Calculated properties

Formula & Symmetry & System & Theory & Remark & Result & experimental value \\
\hline
wurtzite magnesium oxide & - & (11$\bar{2}$0)-oriented surface, thickness t = 6.6 Å & GGA-PBEsol & - & conduction band minimum below the vacuum level 2.56 eV & MgO (Fm-3m): electron affinity = 1 eV \\
Zn₃Be₂SeSTe₃ & Pm, no. 6 & - & revPBE & - & electron effective mass m* 0.16 m0 & - \\
rhombohedral ordered Sn$_{0.5}$Si$_{1.5}$GeC & R3m & Ga$_\text{Sn}$, 1 in every 4 substituted & PET-OMAD-S (machine-learned potential) & - & substitution energy E$_{sub}$ -0.51 eV & - \\
Ge3Si3N8 & C2 & neutral Si interstitial, 28-atom cell, from the pure elements & GGA-PBEsol & - & E$_{form}$ 5.99 eV & - \\
rhombohedral MgGeN$_2$ (magnesium germanium nitride) & R$\bar{3}$m & (10$\bar{1}$0)-oriented surface, thickness t = 4.3 Å & GGA-PBEsol & - & workfunction 4.82 eV & - \\
FeCoNi2 & Pmmm & (110) surface, 6.0 Å film & GGA-PBEsol & - & density of states within about 0.2 eV of the Fermi energy 1.002 states/eV per atom; spin polarisation in the vicinity of the Fermi level -73.03 %; largest on-site spin moment 2.813 μ_B & - \\
Mo₂ReS₆ & Cm & atomically thin sheet, 1-layer slab & PBE+D3(BJ) & - & cleavage energy 0.57 J m⁻² & - \\
Ta3CN2 & Amm2 & - & GGA-PBE & - & cell parameter a 2.937 Å; unit-cell edge length b 9.229 Å; unit-cell edge length c 5.219 Å; calculated density 13.68 g/cm3; avg. NN distance r$_{NN}$ 2.103 Å; mean nearest-neighbour (NN) distance of tantalum for a coordination number of 3 2.148 Å & - \\
cubic Ta (tantalum) & Im$\bar{3}$m & (110)-oriented surface, thickness t = 16.3 Å & GGA-PBEsol & - & avg. NN distance r$_{NN}$ 2.798 Å; film thickness (nucleus to nucleus) 13.74 Å; minimum interatomic distance 2.763 Å & - \\
monoclinic ordered Hf$_{0.5}$Zr$_{0.5}$NbO$_4$ & Pm & - & WC & - & heat of formation -3.09 eV per atom & - \\
c-boron arsenide & - & (110)-oriented surface, thickness t = 10.2 Å & r²SCAN & - & ionization energy 5.35 eV & - \\
Na4Zn3HgAs4 & I-42m & - & PET-OMat-S (machine-learned potential) & - & heat of formation -0.34 eV per atom & - \\
rhombohedral Al$_2$LaO$_6$Y & R32 & neutral V$_\text{Al}$, 40-atom cell, chemical potentials of the pure elements & GGA-PBE & - & E$_{form}$ 11.60 eV & - \\
monoclinic ordered W$_{0.5}$Mo$_{0.5}$Te$_2$ & Cm & - & MACE-MPA-0+D3(BJ) (machine-learned potential) & without LO-TO splitting & highest-frequency Γ mode without LO–TO splitting 243 cm-1 & - \\
trigonal HfTe$_2$ (hafnium ditelluride) & P$\bar{3}$m1 & two-dimensional crystal, 1 monolayer & MACE-MPA-0 (machine-learned potential) & doubtful: it includes the strain energy of another functional's geometry & heat of formation -0.84 eV per atom & - \\
orthorhombic Al$_2$O$_4$Sn & Ama2 & - & GGA-PBEsol & - & heat of formation -2.50 eV per atom & - \\
orthorhombic Ta$_2$O$_5$ (tantalum pentoxide) & Pmmn & (010)-oriented surface, thickness t = 6.6 Å & GGA-PBEsol & - & conduction band minimum below the vacuum level 4.05 eV & Ta2O5 (phase not stated): electron affinity = 3.3 eV \\
costibite cobalt antimony sulfide & - & (010)-oriented surface, thickness t = 9.6 Å & DFT-LDA & - & workfunction 4.49 eV & - \\
tetragonal ordered In$_{0.6}$Ga$_{0.4}$As & I$\bar{4}$m2 & Te$_\text{As}$ (next to 4 In), doped with 10% tellurium & GGA-PBE & - & cell parameter a 4.305 Å; unit-cell edge length c 30.60 Å; avg. dopant–NN distance (4 neighbors) 2.907 Å; ΔV/V (per-atom volumes) 4.162 % & - \\
rhombohedral antimony selenide & - & two-dimensional crystal, 3-layer-thick film & r²SCAN+D3(BJ) & - & avg. NN distance r$_{NN}$ 2.827 Å; thickness between the outermost atoms 26.16 Å; mean layer spacing 9.657 Å & - \\
tetragonal CdCuS$_4$ScZn & I$\bar{4}$ & - & GGA-PBE & - & electron effective mass m* 0.33 m0 & - \\
orthorhombic ordered Zr$_{0.5}$Ti$_{0.5}$Si$_2$ & Pmmn & (010)-oriented surface, thickness t = 7.2 Å & r²SCAN & - & workfunction 4.44 eV & - \\
hexagonal Mn$_3$Sn & P6$_3$/mmc & (0001)-oriented surface, thickness t = 6.4 Å & GGA-PBEsol & - & workfunction 4.57 eV & - \\
trigonal AlGa$_2$P$_2$Sb & P3m1 & (11$\bar{2}$0)-oriented surface, thickness t = 8.1 Å & PET-MAD-S 1.6 (machine-learned potential) & - & surface energy σ 0.67 J m⁻² & - \\